crystal; space group; case; theory; remark; result
L21 Ni2MgSb; -; Pb_Sb defect, 1 in 8; r2SCAN; -; energy of substitution 0.8 eV
tetragonal Pd2Sc3; P4/mmm, #123; (110) face, 4.6 Å film; r2SCAN; -; vacuum work function 3.2 eV
LaO2; Immm; Ba substituting for La, 1 in 10; HSE06; -; "calculated maximum gap around the Fermi energy 4.245 eV; calculated energy gap between occupied and unoccupied states 0.000 eV; largest on-site spin moment 0.084 μ_B"
trigonal Ca2SF2; P-3m1, #164; -; HSE06; -; calculated bandgap energy 4.8 eV
tetragonal InAu4Sc5; P4/mmm, #123; -; PBEsol; without LO-TO splitting; highest-frequency Γ mode without LO–TO splitting 255 1/cm
rhombohedral Co9Nb2Ta; R-3m, #166; (0001) face, 18.5 Å film; SOGGA; -; net magnetic moment μ 0.3 Bohr magnetons per atom
monoclinic Ni2Pd2Pt4Fe2CoMn; Pm, #6; -; PBEsol; -; "theoretical density 13.98 g/cm³; nearest-neighbor distance averaged over all atoms 2.555 Å; cell parameter a 4.603 Å; lattice constant b 2.687 Å; c 12.83 Å; lattice angle β of the conventional cell 90.57 degrees"
orthorhombic SnPb2SSe2; Imm2, #44; (100) face, 6.3 Å film; N12; -; IP 4.2 eV
trigonal Cd4SSe3; P3m1, #156; Ga_Cd defect (site 3 of 8), 1 in 24; r²SCAN+rVV10; doubtful; "net spin magnetisation per cell 0.342 μ_B; largest on-site spin moment 0.073 μ_B"
monoclinic Al2Ga3Sr3; P2_1/m, #11; -; PBEsol; -; DOS near EF (about ±0.4 eV) 0.395 states/eV per atom
rhombohedral barium hexafluoroplumbate; R-3, #148; -; mBEEF; doubtful; hole conductivity effective mass (directional harmonic mean) 3.954 m₀
K2Li2ZrTe4; C222; Nb substituting for Zr, 1 in 4; r2SCAN; -; "net spin magnetisation per cell 1 μ_B; largest on-site spin moment 0.729 μ_B"